MACE-MPA-0 (machine-learned potential) predicts that tetragonal AuNiP in P4/nmm (remark: doubtful: the cell is unstable against strain in DFT) has an elastic constant C11 of 139.3 GPa, an elastic constant C12 of 87.41 GPa, an elastic constant C13 of 90.79 GPa, an elastic constant C33 of 146.3 GPa and an elastic constant C44 of -8.63 GPa.